DFT results

1. adsorbate-free Al (111) facet, Cl atom (bonded to Si; one of 4 alike) of intact adsorbed Si2Cl6, at a coverage of 0.91/nm²: r2SCAN on r2SCAN+rVV10 geometries (remark: partly dissociated, with a bond stretched by over 18%; at best metastable, as a reacted form is lower) ground-state q_Bader(Cl) -0.73 e, range of initial-state Cl 2p3/2 core-level shifts among like atoms (max − min) 0.30 eV
2. gas-phase dissociative ionization e⁻ + SeMe(NHtBu) → Se(NHtBu) + CH3⁺ + 2 e⁻: B2GP-PLYP-D3(BJ)//ωB97X-D3(BJ) (remark: not checked against measurements) thermodynamic threshold (T = 0 K) 11.95 eV
3. gas-phase reaction MoH2Cp2 + SiCl(OSiH3)3 → MoHCp2Cl + SiH(OSiH3)3, second reactant: a molecular model of a chloride; surface modeled: silica: transition-state theory with Eckart tunneling on PBE0-D3(BJ)//ωB97X-D3(BJ) (remark: not checked against measurements; another path may be far faster) base-10 logarithm of the limiting high-pressure rate constant k_∞ in cm³ molecule⁻¹ s⁻¹ at 100 °C -36.4, base-10 logarithm of the limiting high-pressure rate constant k_∞ in cm³ molecule⁻¹ s⁻¹ at 200 °C -32.3, base-10 logarithm of the limiting high-pressure rate constant k_∞ in cm³ molecule⁻¹ s⁻¹ at 300 °C -29.5, base-10 logarithm of the limiting high-pressure rate constant k_∞ in cm³ molecule⁻¹ s⁻¹ at 400 °C -27.5
4. amorphous Al2O3 surface at a coverage of 7.2 OH per nm², C atom (bonded to 3 H and C; one of 2 alike) of intact adsorbed iPrOH, at a coverage of 0.90/nm²: HSE06 ΔSCF on r2SCAN+rVV10 geometries (remark: not checked against measurements; one small patch, and a learned potential made the glass; the surface is metastable, as it has a lower form) C 1s chemical shift with respect to C bonded to 3 H and C in isopropyl alcohol vapor, averaged over 2 atoms 0.08 eV